| Compound | Space group | Case | Method | Remark | Result |
|---|---|---|---|---|---|
| KRhS2 | P-3m1 | - | vdW-DF-cx | - | V/N 20 Å³/atom |
| cubic RuPtP | F-43m | - | RPA@r2SCAN | - | formation enthalpy -0.4 eV atom⁻¹ |
| tetragonal HfZrZnIn | I4/mmm | at 15 GPa | r2SCAN meta-GGA | - | volumetric strain -10.55 % |
| monoclinic VNi | P21/m | -1.6% uniaxial strain along [010] | r2SCAN meta-GGA | - | longest V bond length in the first coordination shell 2.787 angstrom; mean strain normal to the load axis 0.443 % |
| tetragonal CoSn2 | I4/mcm | -1.2% uniaxial strain along [100] | PET-OMat-S (machine-learned potential) | - | strain energy per atom 1.337 meV atom⁻¹; uniaxial normal stress (compression negative) -1.971 GPa |
| trigonal MgTlSbCl6 | P312 | - | DFT-LDA | doubtful: it relaxed to a cell whose proportions differ from the given one's by over 8% | formation enthalpy -1.4 eV atom⁻¹ |
| cubic CrMn2Ga | Fm-3m | - | r2SCAN meta-GGA | doubtful: the run may have ended in a false, metastable or unconverged electronic or spin state | lowest q = 0 optical phonon frequency ν_opt (minus sign if imaginary) 158.3 cm^-1 |
| Ra2TlTaO6 | Fm-3m | - | DFT (PBEsol) | - | Poisson's ratio (Hill) 0.300; polycrystalline longitudinal sound velocity 4.684 km s⁻¹; transverse elastic wave velocity in the polycrystal 2.503 km s⁻¹; Debye temperature ΘD from the average sound velocity 335.9 K |
| rhombohedral Al5N2As3 | R3m | - | HSE06 hybrid DFT | doubtful: it includes the strain energy of another functional's geometry | formation enthalpy -0.5 eV atom⁻¹ |
| Zr3Ga5 | Pmmm | - | HSE06 hybrid DFT | - | electronic density of states near the Fermi level (within about 0.2 eV) 0.400 states/eV per atom; polycrystalline shear modulus in the Voigt-Reuss-Hill approximation 71.87 GPa; VRH-averaged elastic modulus E 176.5 GPa; Poisson's ratio (Hill) 0.228; polycrystalline longitudinal sound velocity 5.337 km s⁻¹; transverse elastic wave velocity in the polycrystal 3.169 km s⁻¹ |
| cubic YScZnAg | F-43m | - | r2SCAN meta-GGA | - | V/N 21 Å³/atom |
| cubic Mn2RuSn | F-43m | - | r2SCAN meta-GGA | - | electronic density of states near the Fermi level (within about 0.2 eV) 0.304 states/eV per atom; Fermi velocity averaged over the Fermi surface 5.086 10⁵ m/s; spin polarization near the Fermi level 75.65 %; largest local spin magnetic moment μ_spin 4.006 μ_B |
| tetragonal K2TeO4 | I-42m | - | SCAN+rVV10 | - | computed direct band gap 3.553 eV |
| tetragonal WPtRh | P4/nmm | - | GAM | - | V/N 15 Å³/atom |
| HgGaAlS3Se | P1 | - | DFT (PBEsol) | - | transverse elastic wave velocity in the polycrystal 2.129 km s⁻¹; Debye temperature ΘD from the average sound velocity 248.2 K |
| tetragonal PtCu3Al4 | P4/mmm | - | MACE-MPA-0 (machine-learned potential) | - | V/N 14 Å³/atom |
| tetragonal AgCuCdGeS4 | I-4 | - | PET-MAD-S 1.6+D3(BJ) (machine-learned potential) | - | bulk elastic modulus 68 GPa |
| Mg2CdO3 | P-3m1 | at 6 GPa | PET-OMat-S (machine-learned potential) | - | V/N 11 Å³/atom |
| Sc2CoIn | Cmmm | - | DFT-LDA | - | electronic density of states near the Fermi level (within about 0.4 eV) 0.634 states/eV per atom; spin polarization near the Fermi level 0.64 %; largest local spin magnetic moment μ_spin 0.596 μ_B |
| cubic NbPt3 | Pm-3m | -0.5% biaxial strain in the (001) plane | CHGNet 0.3.0 (machine-learned potential) | without LO-TO splitting | maximum zone-center phonon frequency (no LO-TO splitting) 111 cm^-1 |
| Ga6Se5S | P3m1 | +2.4% uniaxial strain along [1-100] | r2SCAN+D3(BJ) | without LO-TO splitting | maximum zone-center phonon frequency (no LO-TO splitting) 325 cm^-1 |
| alpha-PbBiVO5 | - | at 5 GPa | CHGNet 0.3.0 (machine-learned potential) | - | V/N 15 Å³/atom |
| KAgH2F4 | I422 | - | DFT-LDA | - | formation enthalpy -2.0 eV atom⁻¹ |
| rhombohedral SrMg2Sb2O8 | R-3 | on the lattice of SrMg2P2O8 | PBEsol+D3(BJ) | - | computed VBM–CBM gap 2.1 eV |